## gas-phase reaction AuCl(PH3) → AuCl + PH3
ωB97M-V//PBE0-D3(BJ) results
remark: this method missed its lab check
bond dissociation enthalpy at 298 K: 219.6 kJ/mol
Gibbs energy of reaction at 298 K and 1 bar: 176 kJ/mol
Gibbs energy of reaction at 500 K and 1 bar: 145 kJ/mol
Gibbs energy of reaction at 700 K and 1 bar: 115 kJ/mol

## gas-phase reaction RuCp(dmpd) → RuCp + dmpd, dmpd: 2,4-dimethylpentadienyl
r2SCAN-D4//PBE0-D3(BJ) results
remark: not checked against measurements
bond dissociation enthalpy at 298 K: 498.7 kJ/mol

## the gas-phase reaction LaCp2(SiH3) → LaCp2 + SiH3
r2SCAN-D4//PBE0-D3(BJ) results
remark: not checked against measurements
bond dissociation enthalpy at 298 K: 233.3 kJ/mol

## gas-phase reaction V(nPr)4 → V(nPr)3 + nPr
r2SCAN-D4//PBE0-D3(BJ) results
bond dissociation enthalpy at 298 K: 189.9 kJ/mol

## gas-phase reaction GeHMe3 → GeMe3 + H
PBE0-D3(BJ) results
bond dissociation enthalpy at 298 K: 344.9 kJ/mol
reaction entropy at 298 K and 1 bar: 121 J/(mol K)

## gas-phase reaction Mg(SiH3)2 → Mg(SiH3) + SiH3
CCSD(T)//PBE0-D3(BJ) results
remark: not checked against measurements
bond dissociation enthalpy at 298 K: 246.4 kJ/mol

## gas-phase reaction Mo(iBu)Cl5 → MoCl5 + iBu
r2SCAN-D4//PBE0-D3(BJ) results
bond dissociation enthalpy at 298 K: 57.0 kJ/mol

## gas-phase reaction InMe2(Me-amd) → InMe2 + Me-amd, Me-amd: N,N'-dimethylacetamidinato
PBE0-D3(BJ) results
remark: not checked against measurements
bond dissociation enthalpy at 298 K: 337.3 kJ/mol
reaction entropy at 298 K and 1 bar: 189 J/(mol K)

## gas-phase reaction ZnCl(acac) → ZnCl + acac, acac: acetylacetonato
ωB97M(2)//PBE0-D3(BJ) results
remark: not checked against measurements
bond dissociation enthalpy at 298 K: 410.0 kJ/mol

## gas-phase reaction SeMe(SH) → SeMe + SH
ωB97M-V//PBE0-D3(BJ) results
remark: not checked against measurements
bond dissociation enthalpy at 298 K: 234.5 kJ/mol
Gibbs energy of reaction at 298 K and 1 bar: 195 kJ/mol
Gibbs energy of reaction at 500 K and 1 bar: 167 kJ/mol
Gibbs energy of reaction at 700 K and 1 bar: 140 kJ/mol

## gas-phase reaction AlMe(NMe2)2 → Al(NMe2)2 + Me
CCSD(T)//PBE0-D3(BJ) results
remark: not checked against measurements
bond dissociation enthalpy at 298 K: 350.4 kJ/mol

## gas-phase reaction CaCp2 → CaCp + Cp
ωB97M(2)//PBE0-D3(BJ) results
remark: not checked against measurements
bond dissociation enthalpy at 298 K: 387.9 kJ/mol